- La3Mg3Au2In (P-62m): DFT-r2SCAN Mg–In nearest-neighbor distance 2.96 Å, Mg–Au nearest-neighbor distance 2.97 Å, La–Au nearest-neighbor distance 3.24 Å
- NiPtF₂ (R3̄m, rhombohedral): r2SCAN+U+rVV10 Ni–F nearest-neighbor distance 1.96 Å, nearest-neighbour spacing d(Pt–Pt) 2.76 Å
- Sr2FeScO5 (Cmc21): r2SCAN+U Fe–O nearest-neighbor distance 1.86 Å, Sc–O nearest-neighbor distance 2.14 Å, Sr–O nearest-neighbor distance 2.45 Å
- PdPt₂Ga₆ (P3̄m1, trigonal): DFT-r2SCAN Pd–Ga nearest-neighbor distance 2.56 Å, Pt–Ga nearest-neighbor distance 2.56 Å